HSE06-D3(BJ)//r2SCAN+rVV10 predicts that the reaction SnH3* + H* → SnH2* + H2(g) (elimination from an adsorbed fragment; the group's H leaves with the other site's H) at two bonded surface atoms (Si-SnH3 and Si-H) on otherwise hydrogen-covered (110) surface of silicon (1.25 nm² supercell) (remark: its k-points omit Γ, so the gap may be too wide) has a theoretical band gap of the thin slab before the reaction step (surface states included) of 2.49 eV, an ε_HOMO of the starting slab relative to the vacuum level of -5.59 eV, a pre-reaction slab LUMO (vs. vacuum) of -3.10 eV and a theoretical energy gap of the thin slab including surface states at the reaction's saddle point of 1.60 eV.
r2SCAN+rVV10 gives the etch step (*CH2)(*O)2SiF + H(g) → (*CH2)(*O)SiHF + *O• (H• breaking the Si-O back bond, from the Si side; CH2 in place of one of the site's O neighbours) on OH-terminated SiO2(101) (α-cristobalite, single silanols, 4.9 OH nm⁻²) (1.63 nm² surface cell) a theoretical initial thin-slab band gap including surface states of 6.70 eV and a theoretical HOMO–LUMO gap of the thin slab with the reaction products adsorbed, including surface states of 1.48 eV.
r2SCAN+rVV10 gives the reaction N-H* + Mg(EtCp)2 → N-Mg(EtCp)* + EtCpH (first ligand exchange) on (0001) surface of β-Si3N4 covered with NH2 (6.0 nm⁻²) and NH (6.0 nm⁻²) (1.50 nm² supercell) a theoretical band gap of the thin slab before the reaction step (surface states included) of 3.70 eV and a theoretical energy gap of the thin slab including surface states at the reaction's saddle point of 3.04 eV.
HSE06-D3(BJ)//r2SCAN+rVV10 predicts that the reaction O-H* + TiCl4 → O-TiCl3* + HCl (first ligand exchange) on hydroxylated monoclinic ZrO2(-111), with 2.3 terminal OH, 2.3 bridging OH and 2.3 H2O per nm² (1.33 nm² cell) (remark: other bonds change too) has a theoretical energy gap of the reacted thin slab including surface states once any gaseous product has left of 4.54 eV, an energy of the slab's highest occupied state with respect to vacuum after reaction and desorption of any gaseous byproduct of -8.11 eV and an energy of the slab's lowest unoccupied state relative to the vacuum level after reaction and removal of any gas-phase product of -3.57 eV.
HSE06-D3(BJ)//r2SCAN+rVV10 predicts that the etch step CH2F2(g) → CH2F (on 1 Ge) + F (on 1 Ge) (CH2F2 breaking its C-F bond) on bare Ge(111), with adatoms and rest atoms (2×2) (1.66 nm² surface cell) (remark: its k-points omit Γ, so the gap may be too wide) has a theoretical initial thin-slab band gap including surface states of 0.86 eV, a position of the slab's highest filled level prior to reaction, with the vacuum level set to zero of -4.87 eV, an E_LUMO (slab, before reaction, vs. vacuum) of -4.01 eV, a theoretical E_gap (thin slab, incl. surface states, TS) of 0.83 eV and a theoretical HOMO–LUMO gap of the thin slab with the reaction products adsorbed, including surface states of 0.80 eV.
HSE06-D3(BJ)//r2SCAN+rVV10 predicts that the reaction CH3* + H* → CH2* + H2(g) (elimination from an adsorbed fragment; the group's H leaves with the other site's H) at two bonded surface atoms (Si-CH3 and C-H) on 4H-SiC(11-20) slab with the remaining surface sites capped by H atoms (1.07 nm² supercell) (remark: its k-points omit Γ, so the gap may be too wide; the path's product lies well above the lowest) has a theoretical energy gap of the reacted thin slab including surface states once any gaseous product has left of 2.49 eV, an energy of the slab's highest occupied state with respect to vacuum after reaction and desorption of any gaseous byproduct of -5.83 eV and an energy of the slab's lowest unoccupied state relative to the vacuum level after reaction and removal of any gas-phase product of -3.34 eV.
HSE06-D3(BJ)//r2SCAN+rVV10 predicts that the reaction O-H* + As(NMe2)3 → O-As(NMe2)2* + HNMe2 (first ligand exchange) on hydroxylated α-Al2O3 (0001) with a bridging OH density of 15.3 nm⁻² (1.37 nm² supercell) has a theoretical band gap of the thin slab before the reaction step (surface states included) of 5.60 eV, an ε_HOMO of the starting slab relative to the vacuum level of -6.36 eV, a pre-reaction slab LUMO (vs. vacuum) of -0.76 eV, a theoretical energy gap of the thin slab including surface states at the reaction's saddle point of 4.27 eV, a theoretical energy gap of the reacted thin slab including surface states once any gaseous product has left of 4.97 eV and an energy of the slab's highest occupied state with respect to vacuum after reaction and desorption of any gaseous byproduct of -5.67 eV.